formula & case & theory & remark & result \\
\hline
reaction Ru(acac)2(CO)2* → Ru(acac)2(CO)* + CO* on Ru(0001) precovered with 7.5 H per nm² & 1.59 nm² cell, acac: acetylacetonate & harmonic transition-state theory on RPBE//rev-vdW-DF2 & may be too fast, as any rise to the separated fragments isn't counted; the reactant is unbound in this method, so this means little & log10 of the forward rate coefficient in s⁻¹ at 200 °C 10.0; log10 of the forward rate coefficient in s⁻¹ at 300 °C 10.5; log10 of the forward rate coefficient in s⁻¹ at 400 °C 10.9 \\
elementary step MoO(OH)* + * → MoO$_{2}$* + H* on Mo(111) & - & harmonic transition-state theory on r²SCAN+rVV10//rev-vdW-DF2 & the same calculation in rev-vdW-DF2 missed its lab check on barriers & log10 of the forward rate coefficient in s⁻¹ at 200 °C 5.6; log10 of the forward rate coefficient in s⁻¹ at 300 °C 6.9; log10 of the forward rate coefficient in s⁻¹ at 400 °C 7.8; base-10 logarithm of the per-site reverse rate constant in s⁻¹ at 300 °C and unit coverages -0.7 \\